First-principles data

amorphous SiO2 with 4.1 OH per nm², C atom (in C7H11NZr; bonded to H, 2 C and Zr; one of 5 alike) of the adsorbed product of the step O-H* + O-Zr(C5H5)(NMe2)2* → (O)2Zr(C5H5)(NMe2)* + HNMe2 (earlier: ZrCp(NMe2)3 binds at O-H and loses NMe2 as HNMe2), coverage 0.69 per nm² / PBEsol ΔSCF on r2SCAN+rVV10 geometries (remark: its lab check passed, but had no case like this; one small patch, and a learned potential made the glass; the surface is metastable, as it has a lower form; the product may have lower forms) / core-level C 1s binding energy (from the vacuum level of the adsorbate-free surface, calibrated to one measured line) 290.69 eV